DFT results

Task: estimate the r²SCAN result for an In atom (bonded to 5 O; to 6 O without the defect; 2.63 Å from the defect) at an O vacancy holding two H (charge 0; as two H on metals; the missing O was bonded to 4 In; nearest metals In at 1.9 Å, In at 2.1 Å, In at 2.4 Å, In at 2.6 Å and In at 3.4 Å) in amorphous In-Zn oxide (In:Zn = 2:1) (remark: such values missed their lab check, which had only other elements; a learned potential made the glass; the sign means little, as η is near 1).
Answer: ¹¹⁵In quadrupolar coupling constant C_Q 198 MHz and electric-field-gradient (EFG) asymmetry η 0.97

Task: estimate the LAK on r2SCAN geometries result for an In atom (bonded to 5 O at 2.07 to 2.35 Å) in a-InZnO (In:Zn = 1:2) (defect-free, quenched sample 4) (remark: such values missed their lab check, which had only other elements; a learned potential made the glass).
Answer: ¹¹⁵In quadrupolar coupling constant C_Q 223 MHz